First-principles data

Crystal  Space group  Case  measured  Functional  Remark  Result
orthorhombic AuInNiPd  Pmmm  -1% (001) biaxial strain  -  AM05  -  DOS near EF (about ±0.2 eV) 0.283 states/eV per atom; strain energy per atom 2.418 meV/atom; average in-plane normal stress (+ tensile, − compressive) -2.497 GPa
cubic AsPdRh  F-43m  -  -  AM05  -  DOS near EF (about ±0.2 eV) 0.601 states/eV per atom; mean Fermi speed 4.198 10⁵ m/s; isotropic shear modulus μ (Hill approximation) 24.44 GPa; E_Hill 70.31 GPa; stiffness matrix element C11 198.7 GPa; stiffness matrix element C12 185.5 GPa
Nb2V3Al  R-3m  +1.2% biaxial strain in the (11-20) plane  -  HSE06  -  DOS near EF (about ±0.2 eV) 0.780 states/eV per atom; strain energy per atom 3.020 meV/atom; average in-plane normal stress (+ tensile, − compressive) 2.550 GPa
monoclinic CN2Ta2W  Pm  with the lattice vectors of Ta2NbCN2  -  HSE06  -  DOS near EF (about ±0.2 eV) 0.099 states/eV per atom
BaHgAsH  P4/nmm  -1.5% biaxial strain in the (001) plane, other dimensions held  -  HSE03  doubtful: it relaxed to a cell whose proportions differ from the given one's by over 8%  DOS near EF (about ±0.2 eV) 0.065 states/eV per atom; strain energy per atom 3.668 meV/atom; average in-plane normal stress (+ tensile, − compressive) -1.778 GPa
tetragonal O2YZr  P4/mmm  -  -  r²SCAN+D3(BJ)  -  DOS near EF (about ±0.2 eV) 0.420 states/eV per atom; mean Fermi speed 6.390 10⁵ m/s; Drude plasma energy ħω_p averaged over directions 7.169 eV; ħω_p,ab 7.587 eV; unscreened plasma frequency along c 6.250 eV; orientationally averaged ρλ figure of merit 7.947 10⁻¹⁶ Ω m²
orthorhombic Au4Ba2GaIn2Zn  C222  +2% (001) biaxial strain  -  LDA  doubtful  DOS near EF (about ±0.2 eV) 0.546 states/eV per atom
TiW2NbC2  Pm  -  -  r²SCAN  -  DOS near EF (about ±0.2 eV) 0.363 states/eV per atom; Drude plasma energy ħω_p averaged over directions 4.095 eV; orientationally averaged ρλ figure of merit 14.73 10⁻¹⁶ Ω m²
3R-NbSe2  -  -  -  HSEsol  -  DOS near EF (about ±0.2 eV) 0.725 states/eV per atom; mean Fermi speed 2.995 10⁵ m/s
trigonal BaGeSiSrZn2  P3m1  -  -  HSE06  -  DOS near EF (about ±0.2 eV) 0.143 states/eV per atom
MnFePt  Imm2  -  -  PBEsol  not the ground state  DOS near EF (about ±0.2 eV) 1.262 states/eV per atom; mean Fermi speed 2.802 10⁵ m/s; DOS spin polarization near EF 19.38 %; isotropic shear modulus μ (Hill approximation) 65.97 GPa; E_Hill 167.3 GPa; largest local magnetic moment (spin contribution) 2.954 Bohr magnetons
ScRh2Si2  I4/mmm  -  -  SCAN  -  DOS near EF (about ±0.2 eV) 0.386 states/eV per atom
cubic CMn3Zn  Pm-3m  +2.4% (110) biaxial strain, out-of-plane dimension fixed  unstrained CMn3Zn (cubic, Pm-3m): ordered moment = 1.6 μB (for Mn, ferromagnetic cubic phase, between 233 K and 380 K)  r²SCAN  -  DOS near EF (about ±0.2 eV) 0.390 states/eV per atom; DOS spin polarization near EF -8.95 %; largest local magnetic moment (spin contribution) 3.351 Bohr magnetons; average in-plane normal stress (+ tensile, − compressive) 6.201 GPa
trigonal Al2LaSiSn  P3m1  -  -  r²SCAN+SOC  -  DOS near EF (about ±0.2 eV) 0.375 states/eV per atom
trigonal S2Ta  P-3m1  with the lattice vectors of TaSe2  -  HSE06+D3(BJ)  -  DOS near EF (about ±0.2 eV) 0.463 states/eV per atom; mean Fermi speed 5.908 10⁵ m/s
tetragonal Ge2Ti2VZr  P-4m2  -1.5% (001) biaxial strain, out-of-plane dimension fixed  -  r²SCAN+rVV10  -  DOS near EF (about ±0.2 eV) 0.823 states/eV per atom
tetragonal Au2RhSc  P4/mmm  -  -  LDA  -  DOS near EF (about ±0.2 eV) 0.164 states/eV per atom; isotropic shear modulus μ (Hill approximation) 76.11 GPa; E_Hill 201.9 GPa; stiffness matrix element C11 284.7 GPa; stiffness matrix element C12 147.9 GPa; stiffness matrix element C13 151.8 GPa
orthorhombic AgAl3Y4  Pmmm  -  -  LDA  -  DOS near EF (about ±0.2 eV) 0.644 states/eV per atom
tetragonal Ag2Au2Ca  I4/mmm  -  -  MS-B86bl  -  DOS near EF (about ±0.2 eV) 0.352 states/eV per atom
orthorhombic PbSi2Sn3  Imm2  +2.4% (100) biaxial strain  -  PBEsol+D3  -  DOS near EF (about ±0.2 eV) 0.142 states/eV per atom
BaLa2Se3  P-3m1  +1.2% shear strain between [11-20] and [0001]  -  TASK  -  DOS near EF (about ±0.2 eV) 0.405 states/eV per atom
tetragonal AlFeGe  P4/nmm  under +6.75% shear between [110] and [001]  -  LDA  -  DOS near EF (about ±0.2 eV) 0.584 states/eV per atom; strain energy per atom 12.87 meV/atom; stress in shear 4.548 GPa
tetragonal BaSi3Zn  I-4m2  with the lattice vectors of BaZnAl3  -  r²SCAN+D4+SOC  -  DOS near EF (about ±0.2 eV) 0.384 states/eV per atom
WCo3Al2  P4/mmm  +0.75% biaxial strain in the (001) plane  -  PBEsol  -  DOS near EF (about ±0.2 eV) 0.476 states/eV per atom; strain energy per atom 1.696 meV/atom; average in-plane normal stress (+ tensile, − compressive) 2.970 GPa
Ca2CuNiIn4  Amm2  -  -  PBEsol  -  DOS near EF (about ±0.2 eV) 0.400 states/eV per atom; isotropic shear modulus μ (Hill approximation) 35.83 GPa; E_Hill 90.29 GPa; Hill-averaged Poisson ratio 0.260; longitudinal sound speed in the polycrystalline material 4.120 km/s; shear sound speed (polycrystalline) 2.346 km/s
1T-Se2V  -  -0.8% (0001) biaxial strain  -  SCAN  -  DOS near EF (about ±0.2 eV) 0.495 states/eV per atom; mean Fermi speed 1.881 10⁵ m/s; DOS spin polarization near EF 81.31 %; largest local magnetic moment (spin contribution) 1.342 Bohr magnetons
MgScCu4  F-43m  +2% uniaxial strain along [111], other dimensions held  -  r²SCAN  -  DOS near EF (about ±0.2 eV) 0.494 states/eV per atom; strain energy per atom 3.665 meV/atom; tension-positive uniaxial stress 3.933 GPa
trigonal AsGaIn2N2  P3m1  under +4.5% shear between [1-100] and [11-20]  -  PBEsol  -  DOS near EF (about ±0.2 eV) 0.097 states/eV per atom; strain energy per atom 5.707 meV/atom; stress in shear 2.180 GPa
orthorhombic GaPd  Pnma  -  -  PBEsol  -  DOS near EF (about ±0.2 eV) 0.378 states/eV per atom
monoclinic AuMnO2  C2/m  -  -  PBEsol  not the ground state  DOS near EF (about ±0.2 eV) 0.193 states/eV per atom; mean Fermi speed 2.292 10⁵ m/s; DOS spin polarization near EF 9.73 %; largest local magnetic moment (spin contribution) 3.336 Bohr magnetons
cubic AuHfSn  F-43m  -  -  LDA  -  DOS near EF (about ±0.2 eV) 0.746 states/eV per atom; mean Fermi speed 4.169 10⁵ m/s; isotropic shear modulus μ (Hill approximation) 26.53 GPa; E_Hill 74.77 GPa; stiffness matrix element C11 164.4 GPa; stiffness matrix element C12 123.1 GPa
hexagonal AgAl2B6  P6/mmm  -  -  TM  -  DOS near EF (about ±0.2 eV) 0.191 states/eV per atom